When Ag at an interstitial site in Mg2HfTe4 (Cmmm) is calculated with r²SCAN+rVV10, the volume that one added Ag atom takes up is 19.1 Å³ and the change of the cell's net moment with one Ag atom added is 0.00 μB.
We ran r2SCAN on MnPd12Au8In3 (P3m1) and found that its bulk modulus is 158 GPa.
We ran G₀W₀@r²SCAN on natroxalate (Na2C2O4) and found that its calculated excess of the least direct gap over the band gap by G0W0, before the exciton is 0.00 eV.
When Sc2TeO6 (P321) is calculated with HSE06, the calculated band gap is 5.0 eV.